DFT-r2SCAN run on Li2EuGeS4 (I-42m) finished: magnetic moment = 0.00 μB per atom